Computed values

At the GGA-PBEsol level, Be substituting for Cr in A15 Cr3Rh (Pm-3n) (1 in 24) shows a density of states within about 0.4 eV of the Fermi level of 1.333 states/eV per atom, a spin polarisation near the Fermi level of 1.65 %, a net spin moment of the cell of 1.436 μB and a largest spin moment on one atom of 0.735 μB.
According to r2SCAN+SOC, the (1 0 0) facet of PtAu (#65) (film thickness 9.7 Å) (remark: doubtful) has a density of states within about 0.2 eV of the Fermi level of 0.746 states/eV per atom.
According to GGA-PBEsol, a neutral I vacancy in LiH2SeI (Pmma) (40-atom cell, from the pure elements) has a formation energy of 2.87 eV.
According to r2SCAN+SOC, the (0 0 1) facet of BaIrIn2 (#63) (film thickness 8.1 Å) has a work function of 3.55 eV.